GaTi6Zn [Pm-3], Al-on-Ga substitution (Al_Ga), substitution level 1/4; HSE06 hybrid DFT; density of states within about 0.4 eV of the Fermi level 0.739 states/eV per atom
Ge3Y5 [P63/mcm], Pd-on-Ge substitution (Pd_Ge), substitution level 1/12; DFT (PBEsol); density of states within about 0.4 eV of the Fermi level 0.724 states/eV per atom
C6Hf2MoTa5 [P1]; r2SCAN meta-GGA; lattice constant a 3.152 Å; lattice constant b 5.413 Å; lattice constant c 10.52 Å
Bi2GaZr6 [P-62m]; DFT-LDA (remark: doubtful: it includes the strain energy of another functional's geometry); formation energy -0.5 eV per atom
Ba4InZn2 [R-3m], (10-11)-oriented surface, d_slab = 4.9 Å; BEEF-vdW; density of states within about 0.2 eV of the Fermi level 1.388 states/eV per atom
wolframite-type MoNiO4 [P2/c], N-on-O substitution (N_O) (next to 1 Mo and 2 Ni), substitution level 1/16; SOGGA11 (remark: not the ground state); net spin moment of the cell 7 μB; largest spin moment on one atom 1.469 μB
YScAs [P4/nmm], (100) surface, 12.2 Å film; r2SCAN meta-GGA; density of states within about 0.2 eV of the Fermi level 0.968 states/eV per atom
Ru7Ta6 [R-3m]; SCAN+rVV10; density of states within about 0.4 eV of the Fermi level 1.088 states/eV per atom